Calculated properties

1. LaBiN2Br2 [Pmm2]: PBE+D3(BJ) mean atomic volume 26 Å3/atom
2. SnGe2O6 [C222]: PBE0@PBE computed direct band gap 5.175 eV
3. NbTi3Si4 (niobium titanium silicide) [Pm]: PET-MAD-S 1.6 (machine-learned potential) (remark: without LO-TO splitting) top zone-centre optical mode 456 cm⁻¹
4. VSe2 (vanadium selenide), free-standing 2D crystal: MS2 magnetization M 0.4 Bohr magnetons per atom